Computed values

Task: estimate the DFT (r2SCAN) result for rhombohedral YPdPtZn (No. 160).
Answer: field gradient Vzz (Zn) 7.19 ×10²¹ V/m², field gradient's asymmetry (Zn) 0.00, quadrupole coupling size (Zn) 21.2 MHz and highest NQR line (Zn) 6.37 MHz